Computed values

Crystal & Space group & System & Method & Result \\
\hline
In2GeSiO7 & Cm & N substituting for O (site 5 of 5), 1 in 21 & LDA & net magnetic moment of the simulation cell (spin only) 1 μB; maximum local spin moment 0.859 μB \\
BiAu$_2$InSb$_2$ & R3m & neutral point defect V$_{\mathrm{Sb}}$ (10-fold site), 24-atom host supercell & PBE & N(E) within ~0.4 eV of E$_F$ 0.447 states/eV per atom \\